Calculated properties

When Zn₂PCl in P-6m2, #187 is calculated with r2SCAN, the volume is 20.2 Å³/atom.